Simulation summary

crystal  space group  functional  result
GdNbO4  I41/a  DFT (r2SCAN)  per-atom electron population of the occupied Gd(5d) states 1.1; centroid of the occupied Gd 5d PDOS (E_VBM = 0) -2.80 eV; per-atom electron population of the occupied Gd(4f) states 7.1; centroid of the occupied Gd 4f PDOS (E_VBM = 0) -2.01 eV; per-atom electron population of the occupied Nb(4d) states 2.6; centroid of the occupied Nb 4d PDOS (E_VBM = 0) -3.28 eV
Cr3RhB3  Cmcm  DFT (r2SCAN)  per-atom electron population of the occupied Cr(3d) states 5.0; occupied Cr 3d band center relative to the Fermi level -2.41 eV; per-atom electron population of the occupied Rh(4d) states 8.1; occupied Rh 4d band center relative to the Fermi level -3.78 eV; per-atom electron population of the occupied B(2p) states 2.6; occupied B 2p band center relative to the Fermi level -4.85 eV
Cs2Pb2(CO3)3  I213  DFT (r2SCAN)  per-atom electron population of the occupied C(2p) states 1.4; centroid of the occupied C 2p PDOS (E_VBM = 0) -6.28 eV; per-atom electron population of the occupied O(2p) states 4.8; centroid of the occupied O 2p PDOS (E_VBM = 0) -3.44 eV
C14H10Cl4Fe2N8  P21/c  r²SCAN+rVV10  per-atom electron population of the occupied Fe(3d) states 6.2; centroid of the occupied Fe 3d PDOS (E_VBM = 0) -3.32 eV; per-atom electron population of the occupied C(2p) states 2.4; centroid of the occupied C 2p PDOS (E_VBM = 0) -6.47 eV; per-atom electron population of the occupied N(2p) states 3.2; centroid of the occupied N 2p PDOS (E_VBM = 0) -6.16 eV
CaLa3Ru  Cm  DFT (r2SCAN)  per-atom electron population of the occupied La(5d) states 2.2; occupied La 5d band center relative to the Fermi level -1.54 eV; per-atom electron population of the occupied La(4f) states 0.2; occupied La 4f band center relative to the Fermi level -1.77 eV; per-atom electron population of the occupied Ru(4d) states 7.4; occupied Ru 4d band center relative to the Fermi level -2.55 eV
Ti5Ga3O  P63/mcm  DFT (r2SCAN)  per-atom electron population of the occupied O(2p) states 4.9; occupied O 2p band center relative to the Fermi level -6.75 eV
Co2ScSnO6  R3  r²SCAN+U  per-atom electron population of the occupied Sn(5p) states 0.9; centroid of the occupied Sn 5p PDOS (E_VBM = 0) -4.51 eV; per-atom electron population of the occupied O(2p) states 5.1; centroid of the occupied O 2p PDOS (E_VBM = 0) -2.98 eV
VNi9Sb2  P4/mmm  DFT (r2SCAN)  per-atom electron population of the occupied V(3d) states 3.9; occupied V 3d band center relative to the Fermi level -2.96 eV; per-atom electron population of the occupied Ni(3d) states 8.9; occupied Ni 3d band center relative to the Fermi level -2.23 eV; per-atom electron population of the occupied Sb(5s) states 1.6; occupied Sb 5s band center relative to the Fermi level -11.12 eV
YMg6Zr  P4/mmm  DFT (r2SCAN)  per-atom electron population of the occupied Y(4d) states 3.0; occupied Y 4d band center relative to the Fermi level -1.11 eV; per-atom electron population of the occupied Zr(4d) states 3.8; occupied Zr 4d band center relative to the Fermi level -1.25 eV
Cr2NiIr9  P4/mmm  DFT (r2SCAN)  per-atom electron population of the occupied Cr(3d) states 5.0; occupied Cr 3d band center relative to the Fermi level -2.55 eV; per-atom electron population of the occupied Ni(3d) states 8.7; occupied Ni 3d band center relative to the Fermi level -2.21 eV; per-atom electron population of the occupied Ir(5d) states 7.9; occupied Ir 5d band center relative to the Fermi level -3.74 eV
La2Cd2SbPO2  P4mm  DFT (r2SCAN)  per-atom electron population of the occupied O(2p) states 4.7; centroid of the occupied O 2p PDOS (E_VBM = 0) -4.03 eV
Sr4MgIn2  R-3m  DFT (r2SCAN)  per-atom electron population of the occupied In(5s) states 1.6; occupied In 5s band center relative to the Fermi level -5.00 eV; per-atom electron population of the occupied In(5p) states 3.6; occupied In 5p band center relative to the Fermi level -0.76 eV
Sr2ZnSi3  Fmmm  DFT (r2SCAN)  per-atom electron population of the occupied Zn(3d) states 9.9; occupied Zn 3d band center relative to the Fermi level -8.12 eV; per-atom electron population of the occupied Si(3p) states 3.6; occupied Si 3p band center relative to the Fermi level -3.33 eV
CuCo4GaS8  F-43m  DFT (r2SCAN)  per-atom electron population of the occupied Cu(3d) states 9.6; centroid of the occupied Cu 3d PDOS (E_VBM = 0) -2.12 eV; per-atom electron population of the occupied Co(3d) states 7.6; centroid of the occupied Co 3d PDOS (E_VBM = 0) -1.75 eV; per-atom electron population of the occupied Ga(4s) states 1.0; centroid of the occupied Ga 4s PDOS (E_VBM = 0) -8.38 eV
Cs2UCl2F4  C2/m  r²SCAN+U  per-atom electron population of the occupied Cs(5p) states 6.0; centroid of the occupied Cs 5p PDOS (E_VBM = 0) -7.68 eV; per-atom electron population of the occupied U(6d) states 1.3; centroid of the occupied U 6d PDOS (E_VBM = 0) -4.87 eV; per-atom electron population of the occupied U(5f) states 2.7; centroid of the occupied U 5f PDOS (E_VBM = 0) -1.09 eV
Tl3AmS3  P21/m  r²SCAN+rVV10  per-atom electron population of the occupied S(3p) states 4.5; occupied S 3p band center relative to the Fermi level -2.66 eV